* substitutional Si at the Ti site in an amorphous HfO2 stack between TiN(001) electrodes with 5.2 extra O/nm², mixed N/O site (5 N, 1 O), 0.9 Å from the electrode's outermost plane at interface 1, 8.6×10¹³ cm⁻²: GGA-PBEsol (remark: one site in one model; the defect moves or rebonds away from this site; includes another atom's leaving its site; only its sign was checked against measurements) change in electron barrier height, ΔΦB,n (positive = higher EWF) -0.32 eV